{"compound": "monoclinic SrC₂", "space_group": "C2/m, No. 12", "method": "a search for surface states (r2SCAN)", "calculated extension of empty surface states into the gap from the conduction band edge [eV]": 0.00, "calculated band gap narrowing due to occupied surface states [eV]": 0.24, "calculated energy range of the band gap covered by surface states [eV]": 0.24}